{"formula": "Zr18Mo8B3", "sg": "C2/m", "xc": "DFT (r2SCAN)", "incompressibility [GPa]": 136}
{"formula": "olivine-type cadmium orthogermanate", "xc": "DFT (r2SCAN)", "incompressibility [GPa]": 116}
{"formula": "Li3Zn2Be8B3O16", "sg": "Pc", "xc": "DFT (r2SCAN)", "incompressibility [GPa]": 191}
{"formula": "HfWC2", "sg": "P63/mmc", "xc": "DFT (r2SCAN)", "incompressibility [GPa]": 322}